DFT results

Q: What does r2SCAN+rVV10 give for a surface O atom (bonded to H and Si, and to Zr of the adsorbate; 0.2 Å above the adsorbate-free surface's top heavy atom) beside intact adsorbed ZrBr4 on silanol-terminated SiO2 (α-cristobalite, (101) face) with 4.9 single ≡Si–OH sites per nm² (surface coverage 0.61 nm⁻²)?
A: The O–H bond length is 0.97 Å, the O–Si bond length is 1.66 Å and the substrate–adsorbate bond distance d(O–Zr) is 2.33 Å.

Task: estimate the r2SCAN+rVV10 result for a surface O atom (bonded to H and Al, and to Si of the adsorbate; donating an H bond to O; 0.3 Å above the adsorbate-free surface's top heavy atom) beside intact adsorbed SiCl2 on hydroxylated α-Al2O3(0001) termination with 15.3 μ-OH/nm² (surface coverage 0.73 nm⁻²).
Answer: O–H bond length 1.01 Å, O–Al bond length 1.94 Å, substrate–adsorbate bond distance d(O–Si) 1.80 Å and H···O distance of the donated hydrogen bond 1.73 Å

Q: What does r2SCAN+rVV10 give for an O atom (bonded to H and C; donating an H bond to O) of intact adsorbed tBuCOOH on HfO2 (amorphous, 6.7 surface OH per nm²) (surface coverage 0.84 nm⁻²) (remark: one small patch, and a learned potential made the glass; at best metastable, as a reacted form is lower)?
A: The O–H bond length is 1.04 Å, the O–C bond length is 1.30 Å, the H···O distance of the donated hydrogen bond is 1.51 Å and the height z (z = 0 at the top heavy atom of the adsorbate-free surface) is -0.9 Å.